- Ta2CN (P4/mmm): r²SCAN mean Bader basin volume (Ta) 10.8 Å³, mean Bader basin volume (C) 11.4 Å³, mean Bader basin volume (N) 10.4 Å³
- Ag₅F (Cmmm, no. 65): r²SCAN mean Bader basin volume (Ag) 17.3 Å³, mean Bader basin volume (F) 10.8 Å³
- Ni₆Sb₂P (P6̄2m, no. 189): r²SCAN mean Bader basin volume (Ni) 11.6 Å³, mean Bader basin volume (Sb) 19.5 Å³, mean Bader basin volume (P) 12.4 Å³
- C₁₆H₁₉NO₂S (P1̄, no. 2): r2SCAN+rVV10 mean Bader basin volume (C) 10.3 Å³, mean Bader basin volume (H) 6.5 Å³, mean Bader basin volume (O) 17.7 Å³, mean Bader basin volume (N) 13.3 Å³, mean Bader basin volume (S) 5.8 Å³
- AlZnIrLa (R3m, no. 160): r²SCAN mean Bader basin volume (La) 23.7 Å³, mean Bader basin volume (Ir) 32.6 Å³, mean Bader basin volume (Zn) 19.0 Å³, mean Bader basin volume (Al) 9.4 Å³
- BaSrZn3 (Cmcm): r2SCAN+rVV10 mean Bader basin volume (Ba) 37.0 Å³, mean Bader basin volume (Sr) 20.8 Å³, mean Bader basin volume (Zn) 29.4 Å³
- GdC₆N₉ (Cmcm, no. 63): r²SCAN mean Bader basin volume (Gd) 14.6 Å³, mean Bader basin volume (C) 7.2 Å³, mean Bader basin volume (N) 18.0 Å³
- CdHgKCl₅ (C2/c, no. 15): r2SCAN+rVV10 mean Bader basin volume (K) 22.1 Å³, mean Bader basin volume (Hg) 24.9 Å³, mean Bader basin volume (Cd) 16.1 Å³, mean Bader basin volume (Cl) 32.1 Å³
- double perovskite barium zinc tungstate: r²SCAN mean Bader basin volume (Ba) 21.1 Å³, mean Bader basin volume (Zn) 8.8 Å³, mean Bader basin volume (W) 8.5 Å³, mean Bader basin volume (O) 12.4 Å³
- CrMnFeSi (F-43m): r²SCAN mean Bader basin volume (Cr) 9.3 Å³, mean Bader basin volume (Mn) 10.8 Å³, mean Bader basin volume (Fe) 11.2 Å³, mean Bader basin volume (Si) 11.9 Å³
- RhSrAsF (P4/nmm, no. 129): r²SCAN mean Bader basin volume (Sr) 17.2 Å³, mean Bader basin volume (Rh) 18.7 Å³, mean Bader basin volume (As) 23.4 Å³, mean Bader basin volume (F) 14.3 Å³
- Zn₃Ir₂Sr₂ (C2/m, no. 12): r²SCAN mean Bader basin volume (Sr) 20.0 Å³, mean Bader basin volume (Ir) 27.3 Å³, mean Bader basin volume (Zn) 17.9 Å³
- Rh5Zn2GaB2 (P4/mbm): r²SCAN mean Bader basin volume (Rh) 15.4 Å³, mean Bader basin volume (Zn) 11.1 Å³, mean Bader basin volume (Ga) 11.0 Å³, mean Bader basin volume (B) 6.5 Å³
- Co₁₂Tm₂P₇ (P6̄, no. 174): r²SCAN mean Bader basin volume (Tm) 12.9 Å³, mean Bader basin volume (Co) 10.3 Å³, mean Bader basin volume (P) 13.6 Å³
- Nb₄BiSe₈ (Imm2, no. 44): r²SCAN mean Bader basin volume (Bi) 27.3 Å³, mean Bader basin volume (Nb) 14.8 Å³, mean Bader basin volume (Se) 28.2 Å³
- rock-salt tin monophosphide: r²SCAN mean Bader basin volume (Sn) 19.6 Å³, mean Bader basin volume (P) 23.2 Å³